compound, symmetry, observed, functional, result
alpha-Ce2S3, -, "Ce2S3 (phase not stated): formation enthalpy = -298.7 kcal/mol, or -2.591 eV/atom (298 K)", r2SCAN meta-GGA, formation energy from the elements -2.42 eV atom⁻¹
Rb2BaBi2O7, I4/mmm, -, r2SCAN meta-GGA, V/N 17.0 Å³/atom
LaPtAlO6, P312, -, r2SCAN meta-GGA, formation energy from the elements -2.11 eV atom⁻¹
LaNi2Si3, I4/mmm, -, r2SCAN meta-GGA, V/N 16.3 Å³/atom